Computed values

Within GGA-PBEsol, CaZn$_{2}$As$_{2}$ in P$\bar{3}$m1 (-1% biaxial strain in the (0001) plane) is found to have a lowest optical-branch frequency at the BZ center (negative for an imaginary mode) of 64.70 1/cm, a lattice thermal conductivity at 300 K, averaged over x, y and z of 4.771 W/m-K, a κ$_{ph}$(300 K) perpendicular to the c axis of 5.555 W/m-K, a c-axis κ$_{lat}$ at 300 K of 3.202 W/m-K and an isotropic average of the lattice thermal conductivity tensor at 300 K in the absence of isotopic disorder of 4.819 W/m-K.
NbMoPd in P4/nmm (-1% biaxial strain in the (001) plane) was studied in r²SCAN, where its DOS near E$_{F}$ (about ±0.2 eV) equals 0.617 states/eV per atom, its energy difference ΔE with respect to the unstrained lattice equals 3.182 meV per atom and its mean in-plane normal stress in the tension-positive convention equals -3.307 GPa.
Within GGA-PBEsol, Mo$_{3}$Cu$_{2}$Al$_{3}$ in P3m1 (remark: without LO-TO splitting) is found to have a highest phonon wavenumber at q = 0 (without LO–TO splitting) of 353 1/cm.
AlGaSb$_{2}$ in P$\bar{4}$m2 was studied in PET-OMat-S (machine-learned potential), where its mean atomic volume equals 30.1 Å3/atom.